orthorhombic AlGaN$_{2}$ (100) [wurtzite (11-20)]/orthorhombic Gd$_{3}$NbO$_{7}$ (010) stack
functional: r²SCAN+rVV10 with HSE06 band edges
remark: 4f levels left out
valence band offset ΔE$_{v}$ (positive if lower in Gd$_{3}$NbO$_{7}$): -0.12 eV
conduction band offset ΔE$_{c}$ (positive if lower in Gd$_{3}$NbO$_{7}$): 0.01 eV

orthorhombic Ir$_{3}$Si$_{4}$ (100) on top of orthorhombic Sb$_{2}$S$_{3}$ (100)
functional: r²SCAN+rVV10
remark: this method failed a lab check: work of separation
work of separation: 1.05 J/m^2

B2 TiTc (100) on top of rhombohedral KPrTe$_{2}$ (10$\bar{1}$4)
functional: r²SCAN+rVV10
smallest cross-interface atomic separation: 2.70 Å
interfacial dipole shift: 0.46 eV

Ccce AuSn4(010) on P42/mnm ZnF2(110)
functional: r²SCAN+rVV10
smallest cross-interface atomic separation: 2.58 Å
interfacial dipole shift: -0.93 eV

hexagonal SrIn$_{2}$P$_{2}$ (0001) contacted by hexagonal TiB$_{2}$ (0001)
functional: r²SCAN+rVV10 with HSE06 band edges
remark: this method failed a lab check: a barrier's change between two metals on one substrate
barrier height Φ$_{Bn}$: 0.44 eV
barrier height Φ$_{Bp}$: 0.56 eV

cubic AlAs (111)A on top of cubic AlP (111)B, fit 3
functional: r²SCAN+rVV10
work of separation: 2.97 J/m^2
min. cross-interface atomic distance: 2.37 Å
potential step due to the interface dipole: -0.52 eV

hexagonal CuI (11$\bar{2}$0) on top of cubic LiCl (100)
functional: r²SCAN+rVV10
work of separation: 0.18 J/m^2
smallest cross-interface atomic separation: 3.29 Å
interfacial dipole shift: -0.12 eV

Al substituting for Si at the ScSi(010)/Si(001) interface, incorporated dose: 1.69x10^14 at/cm2
functional: HSE06
remark: a nearly equal site gives another shift; the Fermi level reaches a band edge; a lone dopant may differ; an idealized interface; the same calculation in r2SCAN failed its lab check
change in electron barrier height upon doping: 0.11 eV